Formula	Space group	System	Theory	Remark	Result
ordered Sn0.25Ge0.5Si0.25O2	P2/m, #10	germanium-site gallium (Ga_Ge), 1 out of 8	r2SCAN meta-GGA	-	lattice parameter a 4.425 Å; unit cell dimension b 2.915 Å; c lattice constant 8.970 Å; average distance from the dopant site to its 6 nearest neighbors 1.959 Å; volume change per atom 0.703 %
Yb2Ni4SnPb	P4/mmm	-	r2SCAN meta-GGA	doubtful	lattice parameter a 6.557 Å; c lattice constant 6.440 Å
Mo5Ir4Rh	P4/mmm	-	r2SCAN meta-GGA	-	lattice parameter a 2.748 Å; c lattice constant 19.48 Å; ρ 15.26 g/cm^3; average nearest-neighbor distance ⟨dNN⟩ 2.747 Å; shortest interatomic distance 2.746 Å
Hf3N6TiZr2	P-3m1, #164	nitrogen-site oxygen (O_N) (site 2 of 3), 1 out of 24	r2SCAN meta-GGA	-	lattice parameter a 3.184 Å; c lattice constant 15.64 Å; average distance from the dopant site to its 6 nearest neighbors 2.342 Å; volume change per atom 0.086 %
Au2InSn3	P-6m2	Al substituting for Sn (site 4 of 4), 1 in 18	r2SCAN meta-GGA	-	lattice parameter a 4.354 Å; c lattice constant 18.06 Å; average distance from the dopant site to its 6 nearest neighbors 2.717 Å; volume change per atom -1.123 %
Ag8Ca3	Im-3m, #229	silver-site palladium (Pd_Ag) (6-fold site), 1 out of 32	r2SCAN meta-GGA	-	lattice parameter a 9.904 Å; average distance from the dopant site to its 6 nearest neighbors 2.773 Å; volume change per atom -0.582 %
1T-titanium disulphide	-	titanium-site cobalt (Co_Ti), 1 out of 9	r²SCAN+rVV10	-	lattice parameter a 3.382 Å; c lattice constant 5.674 Å; average distance from the dopant site to its 6 nearest neighbors 2.312 Å; volume change per atom -2.773 %
Bi2Ga2Sn	I4/mmm, #139	bismuth-site silver (Ag_Bi), 1 out of 10	DFT (PBEsol)	-	lattice parameter a 3.831 Å; c lattice constant 17.10 Å; average distance from the dopant site to its 13 nearest neighbors 3.311 Å; volume change per atom -1.757 %